Simulation summary

With DFT-HSE06, we obtain for LaMoN3 (space group Cmcm, No. 63) a lowest zone-center optical phonon frequency (negative if imaginary) of 80.97 cm-1.

Calculations on Ru2CuAl3 (space group P4/mmm, No. 123) with SevenNet-l3i5 (machine-learned potential) yield a lowest zone-center optical phonon frequency (negative if imaginary) of 89.90 cm-1.

Calculations on LaAl2C2 (space group P-3m1, No. 164) with DFT-PBEsol yield a lowest zone-center optical phonon frequency (negative if imaginary) of 177.8 cm-1, a basal-plane resistivity due to electron-phonon scattering at 300 K of 12.41 uOhm cm, a c-axis electron-phonon resistivity at 300 K of 146.3 uOhm cm, a total EPC strength λ of 0.322 and an electron mean free path λ (300 K) of 9.386 nm.

With PBEsol+U, we obtain for AlB2-type CaSi2 (space group P6/mmm) a lowest zone-center optical phonon frequency (negative if imaginary) of 50.10 cm-1.